Calculated properties

Formula  Space group  Functional  Electron effective mass [electron masses]
silver mercury fluoride Ag<sub>2</sub>HgF<sub>4</sub>  No. 74  r²SCAN  0.45